Formula  System  Method  Remark  Result
Al (Si site) at the Si-term. NiSi<sub>2</sub>(111)/Si-term. 3C-SiC(111) coincidence interface  1 solute per 1.13 nm², 9:13 surface unit cell match, twist angle 13.9°, SiC strain 2.9% and 2.9%  DFT-PBEsol  not checked against measurements; an idealized interface, with no sites tried inside the SiC  segregation energy at the most stable site, relative to a substitutional site in bulk NiSi<sub>2</sub> (negative = favorable segregation) 0.13 eV
isolated slab with 8 metal-atom layers built from bulk P42/nmc Hf<sub>0.5</sub>Zr<sub>0.5</sub>O<sub>2</sub> in the (100) orientation  indexing cell: 3.6 × 3.6 × 5.2 Å, cation order: alternating Hf/Zr planes, biaxial strain: -3%, adsorbates: none  r²SCAN+rVV10  not checked against measurements; the film left that phase as it relaxed, and what it became depends on the search  magnitude of the vacuum-level offset between the two faces 0.00 eV